Calculated properties

Calculations on HgZnS2(010) surface (space group No. 26) (13.8 Å film) with HSEsol yield an ionization potential (IP) of 6.31 eV. With HSE06, we obtain for PdIn2(111) surface (space group No. 225) (18.3 Å film) a computed band-gap energy of 0.00 eV. With optB88-vdW, we obtain for a neutral native Se interstitial in Ni3InSnSe2 (space group No. 166) (28-atom cell, from the pure elements) (remark: doubtful: it includes the strain energy of another functional's geometry) an E_form of 3.42 eV. With r2SCAN, we obtain for a neutral Pt vacancy defect (5-fold site) in LuPt2Si2 (space group No. 129) (30-atom cell) an electronic DOS in a window of about ±0.4 eV centered on the Fermi energy of 0.432 states/eV per atom. Calculations on Ni5Co2Cu4 (space group No. 8) with EAM (force field) yield a Hill-averaged shear modulus GH of 74.32 GPa, a Young's modulus (Voigt–Reuss–Hill average) of 192.8 GPa, a maximum phonon frequency at Γ (simulation cell) of 291.6 cm^-1, an excess enthalpy over a mechanical mixture of C2/m Ni5Cu6 and C2/m Ni5Co6 of 5.468 meV per atom, a polycrystalline Poisson's ratio ν (Hill average) of 0.297 and a speed of sound (longitudinal, polycrystalline) of 5.368 km s⁻¹. Calculations on Hf3PtSe8 (space group No. 12) with PET-OMAD-S+D3(BJ) (machine-learned potential) yield an E_form of -1.02 eV per atom. With PBEsol, we obtain for V2HfMoO8 (space group Cmm2) an E_form of -2.54 eV per atom. With r2SCAN, we obtain for Zn3Se2Te(10-10) surface (space group No. 186) (10.6 Å film) a surface energy σ of 0.29 J/m2. With TM, we obtain for Sc3Pd2Cu(110) surface (space group No. 123) (4.6 Å film) an electronic DOS in a window of about ±0.2 eV centered on the Fermi energy of 0.913 states/eV per atom. With TPSS, we obtain for CsRb2K2LiBi2 (space group No. 166) an E_form of -0.41 eV per atom. Calculations on a neutral Li vacancy defect (site 2 of 2) in Li2MgGeTe4 (space group No. 82) (32-atom cell, from the pure elements) with HSE06 (remark: doubtful: it includes the strain energy of another functional's geometry) yield an E_form of 3.07 eV. Calculations on Li2H6SO3 (space group No. 38) with HSEsol yield a computed band-gap energy of 4.21 eV. Calculations on Hf6Co4Cu5Au (space group No. 38) with PET-OMat-S (machine-learned potential) yield an isotropic aggregate VS of 2.057 km s⁻¹ and a Debye temperature from elastic wave velocities of 274.4 K. With HSE06, we obtain for RbMgRhCl6 (space group P312) a lattice parameter a of 6.313 angstrom, a unit-cell parameter c of 7.451 angstrom, a theoretical density of 2.746 g/cm3, an average nearest-neighbor distance of 2.470 angstrom and a shortest nearest-neighbor distance of 2.345 angstrom. Calculations on Cs2PtF4Cl2(100) surface (space group No. 139) (7.0 Å film) with r2SCAN yield an electron affinity (EA) of 4.61 eV. With HSE06, we obtain for Mn2CoSn (space group F-43m) (remark: doubtful: the run may have ended in a false, metastable or unconverged electronic or spin state) an electronic DOS in a window of about ±0.4 eV centered on the Fermi energy of 0.459 states/eV per atom, a degree of spin polarisation around EF of -45.13 % and a largest atomic spin magnetic moment of 4.041 μB. With HSE06, we obtain for sodium nickelate(010) surface (space group No. 14) (9.0 Å film) a total magnetic moment per atom of 0.25 μB per atom. Calculations on neutral antisite Mg on the Al sublattice in Mg4Pt5Al (space group No. 123) (40-atom cell) with r2SCAN yield a mean outward NN displacement Δr around the defect of 0.033 angstrom and a maximum atomic displacement in the host lattice of 0.052 angstrom. Calculations on Zr3TiVN5(010) surface (space group No. 44) (4.4 Å film) with r2SCAN (remark: not the ground state) yield a workfunction of 2.48 eV. With PET-MAD-S 1.6 (machine-learned potential), we obtain for Cd substituting for In (site 7 of 7) in In7AsSb6 (space group Cm) (1 in 21) a ΔE_sub of 0.57 eV. With PBEsol, we obtain for Zn substituting for Nb in wolframite-type ScNbO4 (space group P2/c) (1 in 4) a total spin magnetic moment of the cell of 3 μB and a largest atomic spin magnetic moment of 0.511 μB. With r2SCAN+D3(BJ), we obtain for Hf2TiVTe8 (space group No. 12) a volume per atom of 28.4 Å3/atom. With r2SCAN, we obtain for RuCo2Ni2Al5(11-20) surface (space group No. 8) (6.1 Å film) an average nearest-neighbor distance of 2.456 angstrom, an extent of the slab's atomic coordinates along the surface normal of 4.186 angstrom and a shortest nearest-neighbor distance of 2.405 angstrom. Calculations on a P-for-Se substitution (next to 4 Hg) in Hg2ZnSe3 (space group No. 156) (1 in 12) with HSE06 yield a computed max. energy gap near EF of 0.301 eV and a computed HOMO-LUMO energy gap ΔEHL of 0.000 eV. With PBEsol, we obtain for a Pb-for-Ag substitution in Ag3VS3Se (space group No. 160) (1 in 12) a ΔE_sub of 0.20 eV. With HSE06, we obtain for a Si-for-C substitution (site 1 of 3) in Hf5TiC3N3 (space group No. 156) (1 in 9) an electronic DOS in a window of about ±0.4 eV centered on the Fermi energy of 0.212 states/eV per atom. With PBEsol, we obtain for ThOsSi3 (space group No. 107) a volume per atom of 17.6 Å3/atom. With HSE06, we obtain for CaCu2In(001) surface (space group No. 51) (21.5 Å film) (remark: doubtful: it includes the strain energy of another functional's geometry) a surface energy σ of 0.68 J/m2. With BEEF-vdW, we obtain for a neutral In vacancy defect in Y6In2O (space group No. 225) (36-atom cell, from the pure elements) (remark: doubtful: it includes the strain energy of another functional's geometry) an E_form of 3.71 eV. With r2SCAN+SOC, we obtain for the (100) surface of Ba3Sr3Mg2 (space group Immm) (8.9 Å film) (remark: doubtful: it includes the strain energy of another functional's geometry) a surface energy σ of 0.38 J/m2. Calculations on a Co-for-Al substitution in scandium aluminate perovskite (space group No. 62) (1 in 8) with PBEsol yield a computed max. energy gap near EF of 1.645 eV and a computed HOMO-LUMO energy gap ΔEHL of 1.645 eV. With PBEsol, we obtain for the (10-10) surface of Ga3As2Sb (space group P31m) (12.3 Å film) an ionization potential (IP) of 4.79 eV.